First-principles data

According to r2SCAN+D3(BJ)-ATM, Ti4VGa5 (P4/mmm) (remark: doubtful: it includes the strain energy of another functional's geometry) has an E_f of -0.49 eV atom⁻¹. At the GAM level, Hf2Te3Se (Pm, monoclinic) (remark: doubtful: it includes the strain energy of another functional's geometry) shows an E_f of -0.46 eV atom⁻¹. At the HSE06 level, LiAg2PSe4 (I-42m) shows an E_f of -0.42 eV atom⁻¹. According to BEEF-vdW, NiRhP (P4/nmm, tetragonal) has an E_f of -0.64 eV atom⁻¹. According to PET-OMat-S+D3(BJ) (machine-learned potential), AgNaTeI6 (R3, rhombohedral) has an E_f of -0.70 eV atom⁻¹. According to SCAN, Nb2Ta2Li3CsS12 (C2/m, monoclinic) (remark: doubtful: it includes the strain energy of another functional's geometry) has an E_f of -1.11 eV atom⁻¹. At the MS-B86bl level, CuAu9 (P2/m, monoclinic) (remark: doubtful: it includes the strain energy of another functional's geometry) shows an E_f of 0.00 eV atom⁻¹. Measurements on GeO2 (phase not stated) find a formation enthalpy of -558 kJ/mol (298 K). At the optPBE-vdW level, GeO2 (C2/m, monoclinic) shows an E_f of -1.75 eV atom⁻¹. At the PBEsol+D3(BJ) level, Bi2SnIn2 (C2/m, monoclinic) (remark: doubtful: it includes the strain energy of another functional's geometry) shows an E_f of -0.01 eV atom⁻¹. According to BLYP, BiAgF4 (I41md, tetragonal) (remark: doubtful: it includes the strain energy of another functional's geometry) has an E_f of -2.02 eV atom⁻¹. According to PBEsol, LaPtGe3 (I4mm) has an E_f of -0.81 eV atom⁻¹. At the HSE06 level, BaCaTe4 (P4/nbm) shows an E_f of -1.29 eV atom⁻¹.